First-principles data

Within PBEsol on rescaled r2SCAN geometries, interstitial I in NiAl (Pm-3m) (another low site, I takes a site of Al and pushes that atom out, I next to 8 Ni and 7 Al, one Al atom moved from its own site to a site of Ni, host Ni displaced off the lattice sites, 0.19 Å from the nearest ideal Al site) (remark: not checked against measurements; the lowest interstitial has a host atom off its site, which may take a high barrier to reach; the small cell strains the interstitial, raising its energy) is found to have an E − E_min, E_min being r2SCAN's most stable I site (9 Ni and 6 Al neighbours, one Al on an Ni site, host Ni off its ideal sites), without zero-point correction of 0.13 eV.